Task: estimate the SG4 result for Sr6SnSiNF in F-43m.
Answer: isotropic aggregate VP 4.460 km/s, isotropic aggregate VS 2.787 km/s and θD from the mean sound velocity 305.0 K

Q: What does PBEsol give for monoclinic Zn3Al3Sb2AsSe3 in Cm, No. 8?
A: The isotropic aggregate VP is 4.601 km/s, the isotropic aggregate VS is 2.529 km/s and the θD from the mean sound velocity is 288.2 K.

Q: What does PBEsol give for tetragonal intermetallic Mo2RuNi in I4/mmm, No. 139?
A: The isotropic aggregate VP is 6.541 km/s, the isotropic aggregate VS is 3.497 km/s and the θD from the mean sound velocity is 488.0 K.

Q: What does PBEsol give for Rb3KBr4F4 in Amm2?
A: The isotropic aggregate VP is 2.960 km/s, the isotropic aggregate VS is 1.480 km/s and the θD from the mean sound velocity is 167.7 K.